DFT results

LAK on r²SCAN geometries predicts that AlAs (F-43m) with Be on 6.25% of the Al sites (1.4×10²¹ cm⁻³) (periodic array of neutral dopants, at the undoped r2SCAN lattice, no spin-orbit coupling) (remark: not checked against measurements) has a Fermi level below the valence band edge of 0.227 eV and a Fermi level below the conduction band edge of 2.367 eV.

LAK on r²SCAN geometries gives GaP (F-43m) with Zn replacing 3.12% of the Ga atoms (7.7×10²⁰ cm⁻³) (neutral dopants in a periodic supercell, undoped r2SCAN lattice parameters, without SOC) (remark: not checked against measurements) a Fermi level below the valence band edge of 0.198 eV and a Fermi level below the conduction band edge of 2.410 eV.

LAK on r²SCAN geometries predicts that GaSb (F-43m) with Mg replacing 3.12% of the Ga atoms (5.5×10²⁰ cm⁻³) (periodically arranged neutral impurities, cell dimensions from r2SCAN+rVV10 for the undoped crystal, no spin-orbit interaction) (remark: not checked against measurements) has a Fermi level below the valence band edge of 0.243 eV and a Fermi level below the conduction band edge of 1.016 eV.

DFT (r2SCAN) gives bulk InP (F-43m) in which Hg substitutes for 6.25% of the In (N_Hg = 1.2×10²¹ cm⁻³) (periodically arranged neutral impurities, cell dimensions from r2SCAN+rVV10 for the undoped crystal, no spin-orbit interaction) (remark: not checked against measurements) a Fermi level below the valence band edge (undoped host with as many holes in rigid bands) of 0.273 eV and a density of states at the Fermi level (undoped host with as many holes in rigid bands) of 7.1e+21 per eV per cm³.

HSE06 on r²SCAN geometries predicts that AlAs (F-43m) with Si on 6.25% of the As sites (1.4×10²¹ cm⁻³) (periodic array of neutral dopants, at the undoped r2SCAN lattice, no spin-orbit coupling) (remark: not checked against measurements) has a Fermi level below the valence band edge of 0.192 eV and a Fermi level below the conduction band edge of 2.078 eV.

TASK on r²SCAN geometries gives ZnSe (F-43m) with Li replacing 1.56% of the Zn atoms (3.4×10²⁰ cm⁻³) (neutral dopants in a periodic supercell, undoped r2SCAN lattice parameters, without SOC) (remark: not checked against measurements) a Fermi level below the valence band edge (undoped host with as many holes in rigid bands) of 0.092 eV and a density of states at the Fermi level (undoped host with as many holes in rigid bands) of 5.7e+21 per eV per cm³.

HSE06 on r²SCAN geometries gives AlP (F-43m) with Zn replacing 3.12% of the Al atoms (7.6×10²⁰ cm⁻³) (neutral dopants in a periodic supercell, undoped r2SCAN lattice parameters, without SOC) (remark: not checked against measurements) a Fermi level below the valence band edge (undoped host with as many holes in rigid bands) of 0.134 eV and a density of states at the Fermi level (undoped host with as many holes in rigid bands) of 8.2e+21 per eV per cm³.

TASK on r²SCAN geometries predicts that BAs (F-43m) with Be on 6.25% of the B sites (2.3×10²¹ cm⁻³) (periodic array of neutral dopants, at the undoped r2SCAN lattice, no spin-orbit coupling) (remark: not checked against measurements) has a Fermi level below the valence band edge (undoped host with as many holes in jellium) of 0.667 eV.